Computed values

Mg2Fe2Re2O9 [P-3c1] / HSE06 / calculated min. direct gap 1.84 eV